1. monoclinic ZrO2 (#14), N–vacancy complex (N_O–V_O), charge 0, spin 1/2, on the O site with 4 Zr at a mean 2.21 Å and the O site with 3 Zr at a mean 2.09 Å, about C1 symmetry, nucleus: Zr with 5 O at 2.06 to 2.29 Å and 1 N at 2.09 Å, 3.48 Å from the atom with the most spin: DD-PBE0 on HSE06 geometries integrated spin magnetization in the atom's Voronoi volume 0.187 electrons
2. dissociative electron attachment to gas-phase BF2(NH2) forming NH2⁻ and BF2: B2GP-PLYP-D3(BJ)//ωB97X-D3(BJ) (remark: not checked against measurements) E_th (thermochemical, 0 K) 5.12 eV